Calculated properties

Crystal, Space group, System, Method, Remark, Formation energy for EF in the middle of the band gap [eV]
orthorhombic Ra2In2O5, "Ima2, no. 46", "substitutional N impurity at the O site, 4b (0.25 0.65 0.34), allowed μi giving the lowest defect E_form", r2SCAN with HSE06 band edges, -, 2.63
m-gallium(II) telluride, -, "substitutional O impurity at the Te site, most favourable growth environment for this defect, position 4i, (x, y, z) = (0.34, 0, 0.32)", r2SCAN+rVV10 with HSE06 band edges, -, 1.29
orthorhombic InSiP3, "Pnma, no. 62", "P-site vacancy, position 8d, fractional coordinates 0.1, 0.07, 0.59, growth limit with the lowest E_form for this defect", r2SCAN with HSE06 band edges, -, 2.05
orthorhombic Li(NH3)BH4 (lithium borohydride monoammoniate), "Pnma, no. 62", "N-site vacancy, host decomposition products as atomic reservoirs", r2SCAN+rVV10 with HSE06 band edges, -, 1.60
orthorhombic AlSiP3, "Pnma, no. 62", "P-site vacancy, position 8d, fractional coordinates 0.11, 0.06, 0.61, growth limit with the lowest E_form for this defect", r2SCAN with HSE06 band edges, -, 2.24
orthorhombic Ti3SnO8, "Immm, no. 71", "O-site vacancy, most favourable growth environment for this defect, position 4i, (x, y, z) = (0, 0, 0.31)", r2SCAN with HSE06 band edges, "further charges may be stable; By its imaginary polar vibration the perfect crystal would distort at 0 K, and these numbers are for the undistorted form", -0.55
chalcopyrite ZnSnP2, I-42d, "P on Zn's site, in the growth that favours it most", r2SCAN with HSE06 band edges, -, 2.16
monoclinic Al2Se3 (aluminium selenide), "Cc, no. 9", "Al-site vacancy, under growth conditions most conducive to the defect, on the 4a site at (0.16, 0.4, 0.49)", r2SCAN with HSE06 band edges, further charges may be stable, 0.47
Ag2Al2Se3S, C2, "Se on S's site, in the growth that favours it most", r2SCAN with HSE06 band edges, -, -0.03
orthorhombic Ag3NbSe2S2, "Cmm2, no. 35", "substitutional W impurity at the Nb site, in the growth environment that most promotes this defect", r2SCAN+rVV10 with HSE06 band edges, -, 1.88
CdGa4P4S, R3m, "Sm on Cd's site, in the growth that favours it most", r2SCAN with HSE06 band edges, -, 1.96
rhombohedral PbSnTe2, "R3m, no. 160", "Pb-site vacancy, in the growth environment that most promotes this defect", r2SCAN+rVV10 with HSE06 band edges, -, -0.42